[r2SCAN] thiospinel CuFeCr4S8 (110) surface, half a plane of Cr2S4 termination above CuFeCr2S4, from the bulk band edges: ionization energy = 5.65 eV
[r2SCAN] garnet Y3Al5O12, C_i diffusion, +4 charge state (remark: this method missed its lab check): three-dimensional diffusion barrier = 2.13 eV
[r2SCAN] Ba3Zn6Si4TeO20 (010) surface (No. 12), half a plane of O termination above Ba3TeO4, from the bulk band edges: ionization energy = 5.42 eV
[r2SCAN] La2ZnO4 (No. 62), neutral Zn vacancy (V_Zn), at the Zn-rich extreme: ΔEf = 4.67 eV
[HSE06] zinc-blende InAs (F-43m), interstitial Cl: (1+/0) charge transition level above the VBM = 0.43 eV, (1+/0) charge transition level below the CBM = 0.00 eV
[PBE0] beta-Si3N4, O-C pair (O_N–C_Si) (remark: C_Si–O_N(-7) can rearrange into a lower defect; the host may rearrange around C_Si–O_N(-7); C_Si–O_N(-7) may not be converged; some electrons of C_Si–O_N(-7) may be the host's own; C_Si(-4) can rearrange into a lower defect; some electrons of C_Si(-4) may be the host's own; C_Si(-4) may not be converged; the host may rearrange around O_N(-3); some electrons of O_N(-3) may be the host's own): association energy for (C_Si-O_N)^7- from C_Si^4- + O_N^3- (isolated defects minus complex) = 0.38 eV
[HSE06] BaAl(BO3)F2 (No. 190), substitutional Si on the Al site (Si_Al): (1+/1−) charge transition level above the VBM = 6.43 eV, (1+/1−) charge transition level below the CBM = 1.87 eV
[r2SCAN with HSE06 band edges] Ba3(BO3)As (No. 194), As antisite on the O site (As_O), growth conditions most conducive to defect formation: formation energy (EF = Eg/2) = 2.20 eV